DFT results

Crystal & Space group & Case & Theory & Result \\
\hline
Sr2Ru2O7 & Fd-3m & (210) surface & r2SCAN & γ_surf 1.14 J m⁻² \\
NiZrSnO6 & No. 18 & - & r²SCAN+U+rVV10 & net magnetization 0.00 μB per atom \\
MgBe2H6 & No. 15 & - & r²SCANh & calculated minimum vertical gap between the valence and conduction bands 6.20 eV; ρ_calc 0.99 g/cc; formation energy with respect to competing phases 11 meV/atom \\
Mg2Ga2O5 & No. 11 & - & r2SCAN & ΔEf -2.50 eV atom⁻¹ \\
CaRuO3(O2) & No. 12 & - & r2SCAN & largest local moment 1.43 Bohr magnetons; μ_0M_s 0.00 T; energy of the lowest non-ferromagnetic order relative to the ferromagnetic state -154 meV per magnetic atom \\
NiRh2O4 & No. 74 & - & r²SCAN+U & E(lowest collinear) − E(spin spiral) 0.2 meV per magnetic atom \\
Ti2NbSn & No. 131 & - & r2SCAN & ρ_calc 6.97 g/cc; formation energy with respect to competing phases 79 meV/atom; cohesive energy 5.04 eV atom⁻¹; density of states at the Fermi energy 1.15 per eV per atom \\
orthorhombic ZnSiN2(120) slab & - & - & r2SCAN & γ_surf 2.22 J m⁻² \\